Simulation summary

Crystal; Symmetry; Theory; Result
CV2; P-3m1, trigonal; DFT (LDA); lowest optical phonon at the zone centre (negative if imaginary) 223.6 cm⁻¹
ZrZnBi; I4/mmm; DFT-PBEsol; lowest optical phonon at the zone centre (negative if imaginary) 60.91 cm⁻¹
Hf3Au; Pm-3n, cubic; DFT-HSE06; "density of states within about 0.4 eV of the Fermi level 0.700 states/eV per atom; highest zone-centre vibration of the computed cell 210.4 cm⁻¹"
Ti2Cu2Si2AsP; P4mm; r2SCAN-L; density of states within about 0.2 eV of the Fermi level 0.274 states/eV per atom